DFT results

formula; symmetry; functional; ΔE_hull [meV per atom]; E_coh [eV atom⁻¹]; crystallographic density D_x [g/cc]; spin-orbit-corrected formation energy per atom [eV atom⁻¹]
Rb₂ZrI₄Br₂; I4/mmm; r2SCAN+rVV10; 8; 3.37; 4.38; -1.537